formula  space group  method  magnetization M [Bohr magnetons per atom]
PbSn5O12  Cmmm  r²SCAN+rVV10  0.00